| compound | space group | system | theory | remark | result |
|---|---|---|---|---|---|
| GaIrRuCa2Si | Pmm2, #25 | - | rev-vdW-DF2 | - | mean atomic volume 20.6 Å³/atom |
| RuPdF6 | R-3, #148 | +1% biaxial strain in (0001), no Poisson relaxation | SevenNet-0 (machine-learned potential) | without LO-TO splitting | ω_max(Γ) 502 cm⁻¹ |
| Cd5ZnS4Te2 | Cm | - | DFT-HSE06 | - | mean atomic volume 27.5 Å³/atom |
| RbLi2VO4 | I-42m | - | DFT-PBEsol | - | mean atomic volume 13.2 Å³/atom |